First-principles data

compound  symmetry  case  method  remark  result  observed
SrIrBN  P4/nmm  N-site O, 1 in 8  mBEEF  doubtful: it includes the strain energy of another functional's geometry  ΔE_sub -4.05 eV  -
Ba₅Mg₄In₄  C2/m  (101) facet, 9.4 Å film  r2SCAN+SOC  doubtful: the cells may differ in a second way, such as a distortion that only some of them made, so their differences needn't come from the stated change  density of states within about 0.2 eV of the Fermi energy 0.592 states/eV per atom  -
HfVZrCrN₄  Pmm2  -  HSE  doubtful: the cell and its end members may not have kept one structure  ΔH_mix relative to Hf₂ZrCrN₄ (Pmmm) and V₂ZrCrN₄ (Pmmm) -37.54 meV/atom  -
CaMgIn  P4/nmm  (100) surface, 17.8 Å film  HSE  -  E_vac − E_F 3.23 eV  -
SrIn₂SnO₆  R3  neutral In on the Sn site, 40-atom cell  LDA  -  total magnetic moment per cell 0.998 μ_B; maximum spin magnetic moment on a single atom 0.141 μ_B  -
NbWS₂Se₂  P3m1  neutral Se monovacancy (site 4 of 4), 48-atom cell  MS1  -  density of states within about 0.4 eV of the Fermi energy 0.283 states/eV per atom  -
K₂SCl₄Br₂  I4/m  (101) facet, 11.3 Å film  HSE  -  electron affinity (EA) 3.91 eV  -
TiNiAl₆  C2/m  -  GGA-PBEsol  -  bulk modulus K 110 GPa  -
UReB₃  P6₃/mmc  U-site Hf, 1 in 6  GGA-PBEsol  -  ΔE_sub -0.02 eV  -
Ir₂CuAl₄  R-3m  -  r2SCAN+D3(BJ)+SOC  -  calculated band-gap energy 0.00 eV  -
Mn₃Al₂B₂  Cmmm  (100) facet, 7.1 Å film  r²SCAN  -  surface energy per unit area 2.29 J m⁻²  -
Sc₂Pd₃Al  P-3m1  (10-10) facet, 11.7 Å film  HSE  -  E_vac − E_F 3.78 eV  -
Y₆MnSn₂  -  (10-10) thin film, about 14 Å thick (on the ordered crystal's own axes)  GGA-PBEsol  -  E_vac − E_F 3.19 eV  -
Mg₂LaAu₄Zn  R-3m  -  r²SCAN  -  density of states within about 0.2 eV of the Fermi energy 0.458 states/eV per atom  -
GaAl₂As₂Sb  Imm2  -  PET-OMat-S (machine-learned potential)  -  atomic volume 25.6 Å^3/atom  -
platinum ditelluride  C2/m  two-dimensional (2D) nanosheet, 1 layer  GAM  -  electron affinity (EA) 4.03 eV  -
ScInSnF6  P3  sheet, 2 layers  rVV10  doubtful  electron affinity (EA) 5.36 eV  -
Ga₃B₂NP₄  R3m  (11-20) facet, 6.9 Å film  optPBE-vdW  -  IP 5.47 eV  -
SnGe2Si3N8  Imm2  P substituting for N (next to 2 Ge and 2 Si), 1 in 16  MS2  doubtful: it includes the strain energy of another functional's geometry  ΔE_sub 3.36 eV  -
sodium sulfite  P-3  -  r²SCAN  -  a-axis length 5.449 angstrom; cell parameter along the c axis 6.055 angstrom  a = 5.459, c = 6.179 Å (single crystal, X-ray diffraction)
monoclinic Cu₂SiS₃  -  Si-site Fe, 1 in 6  LDA  -  total magnetic moment per cell 4 μ_B; maximum spin magnetic moment on a single atom 3.091 μ_B  -
Ag₅Au₃CuSn₂  Cm  -  r2SCAN+SOC  doubtful: it includes the strain energy of another functional's geometry  formation energy 0.03 eV per atom  -
ScZnSn  Pnma  neutral Zn on the Sn site, 24-atom cell  HSEsol  -  density of states within about 0.4 eV of the Fermi energy 0.422 states/eV per atom  -
Ti₃FeS₆  P-31c  neutral Fe interstitial, 40-atom cell  r2SCAN+rVV10  -  density of states within about 0.4 eV of the Fermi energy 0.510 states/eV per atom; spin polarisation in the vicinity of the Fermi level -50.60 %; total magnetic moment per cell 17.9 μ_B; maximum spin magnetic moment on a single atom 3.438 μ_B  -